Calculated properties

| formula | space group | case | method | remark | result |
|---|---|---|---|---|---|
| Al | No. 225 | - | DFT-r2SCAN | not checked against measurements | ρλ at constant λ 5.31 ×10⁻¹⁶ Ω m² |
| Sc2Ni2In | P4/mbm | r2SCAN structure | LAK | - | ρλ along the a axis at constant λ 28.0 ×10⁻¹⁶ Ω m²; (ρ₀λ)_c, constant mean free path 10.9 ×10⁻¹⁶ Ω m²; ρ×λ figure of merit (constant mean free path, from the isotropic average of the conductivity tensor) 18.3 ×10⁻¹⁶ Ω m² |